Calculated properties

vdW-DF3-opt2 gives the Ga2 Ni1 Rh1 Sr1 (100) surface in I4̄m2 (thickness t = 6.2 Å) (remark: doubtful: it includes the strain energy of another functional's geometry) a surface energy of 1.3 J/m2.

SevenNet-l3i5+D3(BJ) (machine-learned potential) predicts that Cu1 Li5 O4 in C2/m has a volume of 9 Å³/atom.

HSE06 hybrid DFT predicts that Al2 Ge1 O9 Ti2 in C2/m has a lattice constant a of 14.90 Å, a lattice constant b of 5.649 Å, a lattice constant c of 7.265 Å and a β of the conventional cell of 111.4 °.

BEEF-vdW predicts that Si substituting for P in Ga3N2P in Imm2 (1 in 5) (remark: doubtful: it includes the strain energy of another functional's geometry) has a substitution energy of 2.2 eV.

HSE06 hybrid DFT predicts that the (100) surface of RaBe2P2 in I4/mmm (9.4 Å film) has an electron affinity of 3.4 eV.

PET-OMAD-S (machine-learned potential) predicts that Ba2 Bi2 Sn1 in P4/mbm (remark: without LO-TO splitting) has a highest zone-center phonon of 114 cm-1.

r2SCAN meta-GGA predicts that the Cd1 O1 (112̄0) surface in P6₃/mmc (thickness t = 9.6 Å) has an electron affinity of 4.8 eV.

SCAN+rVV10 predicts that Cu2 Pt1 Ti1 in P2₁/m (remark: doubtful: the average over energy may be far from the value at the Fermi level itself, and can even change the other way) has a density of states within about 0.4 eV of the Fermi level of 0.518 states/eV per atom.

DFT (PBEsol) predicts that a (001) slab of Ag1 Ni1 O2 (slab thickness of about 7 Å, indexed in the ordered cell, Ag atoms nearest the surface replaced with Na) has a work function of 4.0 eV.

r2SCAN+rVV10 gives the Hf1 Ni1 Si2 (100) surface in P4/nmm (thickness t = 3.7 Å) a work function of 4.6 eV.

DFT (PBEsol) predicts that Pt1 Rh4 Ta5 in P4/mmm has a lowest optical phonon at the zone centre (negative if imaginary) of 46.44 cm⁻¹.

r2SCAN+rVV10 gives Al4 Cu2 Ni1 Ru1 in Amm2 a density of states within about 0.4 eV of the Fermi level of 0.295 states/eV per atom.

r2SCAN meta-GGA predicts that rock-salt TiN in Fm3̄m has a density of states within about 0.4 eV of the Fermi level of 0.402 states/eV per atom.

r2SCAN meta-GGA predicts that Ba1 In4 P4 Sr3 in I4mm has a formation energy of -0.9 eV/atom.

DFT (PBEsol) gives the Ca4 Sr3 Zn1 (110) surface in P4/mmm (thickness t = 11.0 Å) a calculated band gap of 0.0 eV.

DFT-LDA gives the N1 O1 Ti6 (101̄0) surface in P3̄1c (thickness t = 8.9 Å) (remark: doubtful: it includes the strain energy of another functional's geometry) a surface energy of 2.4 J/m2.

r2SCAN meta-GGA predicts that a neutral Ni vacancy in Rh5Ni2 in I4/mmm (35-atom cell, Rh-rich) has a formation energy of 1.7 eV.

DFT (PBEsol) gives HfTaCN in P3m1 a density of states within about 0.2 eV of the Fermi level of 0.201 states/eV per atom and a mean Fermi velocity of 5.018 10⁵ m/s.

r2SCAN+SOC gives the Al3 Mg3 Rh1 Si2 (101̄0) surface in P6̄2m (thickness t = 5.8 Å) a density of states within about 0.2 eV of the Fermi level of 0.497 states/eV per atom.

DFT (PBEsol) gives the Al1 Ta2 (101) surface in I4/mcm (thickness t = 9.9 Å) a work function of 4.3 eV.

r2SCAN meta-GGA gives Ga substituting for Ge in NiIn2GeO6 in R3 (1 in 4) a calculated widest gap near the Fermi level of 1.469 eV and a calculated gap between filled and empty levels of 0.000 eV.

r2SCAN meta-GGA predicts that the L12 VPt₃ (311) surface (thickness t = 4.7 Å) (remark: doubtful) has a work function of 5.3 eV.

DFT (PBEsol) gives substitutional aluminum on the germanium site (4-fold site) in a sheet of Ge2 Te3 (dopant: Al, 3.57%) a density of states within about 0.4 eV of the Fermi level of 0.419 states/eV per atom.

r2SCAN+SOC gives a neutral silicon monovacancy (site 4 of 5) in C2 Ge4 Si5 Sn1 in P1 (relative to the pure elements, supercell of 24 atoms) (remark: doubtful: it includes the strain energy of another functional's geometry) a formation energy of -0.3 eV.

HSE06 hybrid DFT predicts that a 2D sheet of S4 Te1 Zr1 has an electron affinity of 4.6 eV.

DFT-LDA predicts that the Al2 Ga1 P3 (010) surface in Cmc2₁ (thickness t = 10.0 Å) has an ionization potential of 5.5 eV.

MACE-MPA-0 (machine-learned potential) gives Cu2 O2 Sr1 in I4₁/amd a volume of 15 Å³/atom.

DFT-LDA gives the Mg1 Ni2 Sc3 (110) surface in P4/mmm (thickness t = 4.4 Å) a density of states within about 0.2 eV of the Fermi level of 0.879 states/eV per atom.

PET-MAD-S 1.6 (machine-learned potential) gives the (100) surface of LaPdGa2Si in Imm2 (6.3 Å film) a surface energy of 1.1 J/m2.

r2SCAN meta-GGA gives Hf4 N4 Zr1 in I4/m a lattice constant a of 7.200 Å and a lattice constant c of 4.507 Å.

r2SCAN+SOC gives substitutional bismuth on the tin site in Rh1 Sn2 in Fm3̄m (sublattice concentration 1/16) (remark: doubtful) a substitution energy of 0.6 eV.

DFT (PBEsol) predicts that ordered Cd₀.₂Mg₀.₈O in I4̄ has an onset of strong absorption (10 per μm) of 3.332 eV, a reflectance at 589 nm of 11.75 %, a refractive index at 589 nm of 2.043, an extinction coefficient at 589 nm of 0.000, a refractive index at 193 nm of 2.200 and an extinction coefficient at 193 nm of 0.572.